DFT results

| compound | symmetry | functional | formation energy [eV per atom] |
|---|---|---|---|
| Mg3PbSe4 | Pm-3m | PET-OMAD-S (machine-learned potential) | -1.0 |